{"formula": "C8H8CuN4NaO2Se4", "sg": "P21/c", "xc": "r²SCAN+rVV10", "mean Bader basin volume (Na) [Å³]": 9.6, "mean Bader basin volume (Cu) [Å³]": 13.3, "mean Bader basin volume (C) [Å³]": 9.3, "mean Bader basin volume (O) [Å³]": 22.2, "mean Bader basin volume (N) [Å³]": 16.7, "mean Bader basin volume (H) [Å³]": 4.3}
{"formula": "AlZn4Ag3La2", "sg": "No. 115", "xc": "r2SCAN meta-GGA", "interband ε2 (3 eV)": 6.9, "interband ε2 (5 eV)": 6.3}
{"formula": "ZrMg4Sc", "sg": "No. 47", "xc": "r2SCAN meta-GGA", "permittivity at 633 nm (ε1)": -12, "permittivity at 633 nm (ε2)": 15}
{"formula": "Cs3Cd2GeCl9", "sg": "P-3m1", "xc": "r²SCAN+rVV10 shifted to the HSE06 gap", "refractive index at long wavelengths": 1.92, "electronic permittivity": 3.69, "refractive index at 589 nm": 2.00, "birefringence at long wavelengths": 0.001, "birefringence at 589 nm": 0.000, "onset of direct absorption at 1 per μm [eV]": 3.59}